transition-state theory with Eckart tunneling on ωB97M-V//ωB97X-D3(BJ) (ωB97X-V for some structures) run on gas-phase ligand exchange MoOCl4 + Al(N(CH3)2)3 → MoO(N(CH3)2)Cl3 + Al(N(CH3)2)2Cl (remark: not checked against measurements; in ωB97M-V at 300 °C it's limited by collisions, so only an upper bound; overstated, as the saddle lies below the reactants) finished: log₁₀ of the rate coefficient in cm³ molecule⁻¹ s⁻¹ at 100 °C in the high-pressure limit = -9.7, log₁₀ of the rate coefficient in cm³ molecule⁻¹ s⁻¹ at 200 °C in the high-pressure limit = -9.6, log₁₀ of the rate coefficient in cm³ molecule⁻¹ s⁻¹ at 300 °C in the high-pressure limit = -9.7, log₁₀ of the rate coefficient in cm³ molecule⁻¹ s⁻¹ at 400 °C in the high-pressure limit = -10.1
transition-state theory with Eckart tunneling on r2SCAN-D4//ωB97X-D3(BJ) run on gas-phase proton-transfer ligand exchange between SiH₂(CH₃)(N(CH₃)₂) and H₂ forming SiH₃N(CH₃)₂ + CH₄ (remark: the same calculation in ωB97M-V missed its lab check on rates) finished: log₁₀ of the rate coefficient in cm³ molecule⁻¹ s⁻¹ at 100 °C in the high-pressure limit = -47.2, log₁₀ of the rate coefficient in cm³ molecule⁻¹ s⁻¹ at 200 °C in the high-pressure limit = -40.1, log₁₀ of the rate coefficient in cm³ molecule⁻¹ s⁻¹ at 300 °C in the high-pressure limit = -35.3, log₁₀ of the rate coefficient in cm³ molecule⁻¹ s⁻¹ at 400 °C in the high-pressure limit = -31.9